Computed values

* interstitial H near the interface of amorphous SiO2 on β-Ga2O3(010), 1.6 Å into the amorphous SiO2 from interface 2, bonded to 1 O at charge +1, bonded to 1 Ga at charge -1: HISS (remark: one site in one model; a metastable level in HSE06; the H stays a proton, with its electrons on the stack's own atoms; the same calculation in HSE06 missed its lab check) ε(+1/0) − E_VBM(β-Ga2O3) 5.24 eV
* H interstitial near the a-Al2O3/β-Ga2O3(-201) interface, 0.2 Å into the β-Ga2O3 from interface 1, bonded to 1 O at charge +1, bonded to 3 Al at charge -1: DFT-HSE06 (remark: one site in one model; one charge is only metastable; this method missed its lab check) ε(+1/0) − E_VBM(β-Ga2O3) 5.90 eV, transition level below conduction band of β-Ga2O3 (+1/0) -1.71 eV, +1/0 CTL referenced to the VBM of amorphous Al2O3 5.22 eV, depth of the (+1/0) defect level below the conduction band edge of amorphous Al2O3 0.22 eV, ε(+1/-1) − E_VBM(β-Ga2O3) 4.34 eV, transition level below conduction band of β-Ga2O3 (+1/-1) -0.14 eV